Calculated properties

crystal & system & functional & result \\
\hline
[CrO₃F₂]²⁻(aq) & trigonal bipyramid, spin singlet & ωB97M-V/SMD//B3LYP-D4 with no outer waters & Cr partial atomic charge (IAO) 1.49 e; IAO charge per coordinated F (avg.) -0.73 e; ⟨q_IAO(O_oxo)⟩ -0.68 e \\
[Cr(C₂H₃N₃)(H₂O)₅]³⁺ dissolved in water & octahedral, quartet, ligand bound by 1 ring N, protonated at ring N; ligand, in any protonation state: 1,2,4-triazole & ωB97M-V/SMD//B3LYP-D4 with no outer waters & Cr partial atomic charge (IAO) 1.59 e; intrinsic atomic orbital charge on the 1,2,4-triazole ligand 0.30 e; average intrinsic atomic orbital (IAO) charge per coordinated water molecule 0.22 e; net atomic charge of the most positive H from IAO population analysis 0.456 e; spin density condensed to the chromium atom 2.96 \\
[Cr(OH)₄(H₂O)₂]- (solvent: water) & S = 3/2 state in an octahedral environment & ωB97M-V/SMD//B3LYP-D4 with no outer waters & Cr partial atomic charge (IAO) 1.49 e; ⟨q_IAO⟩ of the OH ligands -0.68 e; average intrinsic atomic orbital (IAO) charge per coordinated water molecule 0.11 e; net atomic charge of the most positive H from IAO population analysis 0.427 e; spin density condensed to the chromium atom 2.89 \\
Cr(C₂H₆O₇P₂)(H₂O)₄⁺ (aq) & octahedral, quartet, ligand bound by 2 phosphoryl O, protonated at alcohol O and phosphoryl O ×2; ligand, in any protonation state: 1-hydroxyethane-1,1-diphosphonate & ωB97M-V/SMD//B3LYP-D4 with no outer waters & Cr partial atomic charge (IAO) 1.56 e; intrinsic atomic orbital charge on the 1-hydroxyethane-1,1-diphosphonate ligand -1.28 e; average intrinsic atomic orbital (IAO) charge per coordinated water molecule 0.18 e; net atomic charge of the most positive H from IAO population analysis 0.449 e; spin density condensed to the chromium atom 2.90 \\
aqueous [CrF4(OH)(H2O)]²⁻ & octahedral, quartet & ωB97M-V/SMD//B3LYP-D4 with no outer waters & Cr partial atomic charge (IAO) 1.59 e; IAO charge per coordinated F (avg.) -0.76 e; IAO partial charge of the OH ligand -0.67 e; aqua ligand charge (IAO) 0.11 e; net atomic charge of the most positive H from IAO population analysis 0.427 e; spin density condensed to the chromium atom 2.84 \\
[CrO₃(OH)]- (solvent: water) & tetrahedral, spin multiplicity 1 & ωB97M-V/SMD//B3LYP-D4 with no outer waters & Cr partial atomic charge (IAO) 1.43 e; IAO partial charge of the OH ligand -0.44 e; ⟨q_IAO(O_oxo)⟩ -0.67 e; net atomic charge of the most positive H from IAO population analysis 0.409 e \\
[CrF₃(OH)(H₂O)₂]- (solvent: water) & S = 3/2 state in an octahedral environment & ωB97M-V/SMD//B3LYP-D4 with no outer waters & Cr partial atomic charge (IAO) 1.58 e; IAO charge per coordinated F (avg.) -0.73 e; average intrinsic atomic orbital (IAO) charge per coordinated water molecule 0.12 e; IAO partial charge of the OH ligand -0.64 e; net atomic charge of the most positive H from IAO population analysis 0.430 e; spin density condensed to the chromium atom 2.84 \\
CrF(H₂O)₅⁺ (aq) & quintet complex with an octahedral structure & ωB97M-V/SMD//B3LYP-D4 with no outer waters & Cr partial atomic charge (IAO) 1.27 e; IAO charge q(F) of the ligand atom -0.76 e; average intrinsic atomic orbital (IAO) charge per coordinated water molecule 0.10 e; net atomic charge of the most positive H from IAO population analysis 0.437 e; spin density condensed to the chromium atom 3.86 \\